{"formula": "TiW", "sg": "Cmmm", "xc": "PW91", "remark": "doubtful: it includes the strain energy of another functional's geometry", "total energy with respect to the P4/mmm structure [meV/atom]": -156.0}
{"formula": "cubic ordered BaZr0.5Ti0.5O3", "sg": "Fm-3m", "xc": "MACE-MPA-0 (machine-learned potential)", "total energy with respect to the P4/mmm structure [meV/atom]": -13.41}
{"formula": "tetragonal ordered Ca0.5Ba0.5ZrO3", "sg": "P4mm", "xc": "rigid-ion Morse (force field)", "total energy with respect to the P4/mmm structure [meV/atom]": 0.00}
{"formula": "tetragonal ScPb2TaO6", "sg": "P4/mmm", "case": "Pmmm initial structure", "xc": "SCAN", "remark": "doubtful: it includes the strain energy of another functional's geometry", "total energy with respect to the P4/mmm structure [meV/atom]": 0.01}
{"formula": "tetragonal ordered SrZr0.5Ti0.5O3", "sg": "I4/m", "xc": "MACE-MPA-0 (machine-learned potential)", "total energy with respect to the P4/mmm structure [meV/atom]": -32.33}